Computed values

Crystal & Symmetry & Theory & Bulk modulus [GPa] \\
\hline
Ta2NbCN2 & P3m1 & PET-OMAD-S (machine-learned potential) & 296 \\